Simulation summary

| Formula | Space group | Case | Theory | Remark | Site energy (0.9 Å from the fault's middle towards the anion face, in hexagonal stacking) [eV] | Site energy (1.6 Å from the fault's middle towards the cation face, in cubic stacking) [eV] |
|---|---|---|---|---|---|---|
| hexagonal SiC (silicon carbide) | No. 186 | C occupying the Si lattice site at a (4,4)-type quadruple Shockley fault lying in the (0001) plane, 4H polytype, Zhdanov numbers counted towards the Si face, charge 0, relative to its cubic site in the bulk | HSE06 on r2SCAN geometries (VASP) | not checked against measurements | 0.036 | -0.013 |